Computed values

* indium zinc oxide (amorphous, 2 In per 1 Zn), O atom (bonded to 2 In and 1 Zn; 3.30 Å from the defect) at interstitial H (charge +1; as a hydroxyl; nearest metals Zn at 2.4 Å, In at 2.6 Å, In at 2.7 Å, In at 2.7 Å and Zn at 3.0 Å): r2SCAN (remark: not checked against measurements; a learned potential made the glass; includes a lasting rearrangement of the glass; without the cell's charged background, about 0.2 eV higher per unit of positive charge; with the core hole its sign may differ) O 1s XPS binding energy shift (initial-state approximation) referenced to the mean of all O sites in the defect-free film -0.01 eV, defect-induced initial-state shift in the O 1s binding energy of the same atom 0.03 eV